- a-InGaZnO₄ (cooling rate 270 K/ps), O atom (neighbours Ga at 1.81 Å (which has 4 O), Ga at 1.82 Å (4 O), Zn at 2.00 Å (4 O); 2.37 Å from the defect) at an O vacancy (charge +2; the missing O was bonded to 1 In, 1 Ga and 1 Zn; nearest metals Zn at 2.0 Å, In at 2.3 Å, Ga at 2.5 Å, Zn at 3.1 Å and In at 3.3 Å), 1 eV broadening, energy scale calibrated to ZnO's measured peak: LAK with a full core hole on r2SCAN geometries (remark: not checked against measurements; a learned potential made the glass) O K-edge absorption cross section at the 1st of 2 peaks 1.32 Mb, absolute height of the 2nd of 2 peaks in the oxygen K-edge absorption spectrum 0.61 Mb